First-principles data

PBE gives As4 In6 P1 Sb1 (Pm) a calculated gap between filled and empty levels of 0.000 eV. Experiment gives Sn (α, Fd-3m) a band gap of 0.0 eV (0 K). r²SCAN predicts that Sn (Cmce) has a calculated band gap of 0.00 eV. PBE predicts that Mg3La3TlGa2 (P-6) has a highest zone-centre vibration of the computed cell of 230.2 cm⁻¹ and an energy of mixing from MgLaTl and MgLaGa in the P-62m structure of 9.613 meV/atom. AM05 gives Ge9 P2 Si25 (Cm) (middle pair) (remark: doubtful: it includes the strain energy of another functional's geometry) an interaction energy of the pair (negative for attraction) of -0.107 eV. PBE predicts that a (010) slab of Ge1 Si1 (Ama2) (11.1 Å film, hydrogen-capped) has an ionization potential of 4.76 eV. PBEsol gives a (0001) slab of Al1 Rh3 (P63/mmc) (4.3 Å film) a surface energy of 2.17 J/m2. PET-OMAD-S (machine-learned potential) gives Al3 N4 Sc1 (Pm-3m) an elastic Debye temperature of 1083 K. PBEsol predicts that Al1 B6 In1 N8 (Cm) has a formation energy of -0.82 eV/atom.